We ran DD-r2SCANH on C6H6N4O2 (space group P-1) and found that its theoretical smallest direct gap is 5.928 eV.
As measured, unstrained As2Se3 (phase not stated) has a smallest direct gap of 2.2 eV (single crystal, optical absorption and photoconduction). When As2Se3 (space group C2/m) (+1% uniaxial strain along [010]) is calculated with PBE0, the theoretical smallest direct gap is 1.611 eV.
When ordered Ga0.5Al0.5P0.5As0.5 (space group Pmm2) is calculated with DFT-HSE06, the theoretical smallest direct gap is 2.160 eV.
We ran GW (G₀W₀@r2SCAN) on Na2MnSiSe4 (space group P-4) (biaxially strained by +0.5% in the (100) plane) and found that its theoretical smallest direct gap is 3.173 eV.
When Hg3Zn3SSe5 (space group P3m1) is calculated with HSEsol, the theoretical smallest direct gap is 0.444 eV.
When SbOBr (space group P4/nmm) is calculated with B1WC, the theoretical smallest direct gap is 3.119 eV.
When Mg3Cd2HgSe6 (space group P3m1) is calculated with PBEsol0, the theoretical smallest direct gap is 2.180 eV.
We ran HSE06+D3(BJ) on C5H5ClIN (space group P21/m) and found that its theoretical smallest direct gap is 3.105 eV.